{"compound": "hexagonal close-packed Y", "system": "-1.2% biaxial strain in the (0001) plane", "method": "r2SCAN", "electronic density of states near the Fermi level (within about 0.2 eV) [states/eV per atom]": 1.904, "E(ε) − E(0) [meV atom⁻¹]": 3.130, "average in-plane normal stress (+ tensile, − compressive) [GPa]": -1.171}
{"compound": "InGaO2", "space_group": "R3m", "method": "PBE+D3", "formation enthalpy [eV atom⁻¹]": -1.2}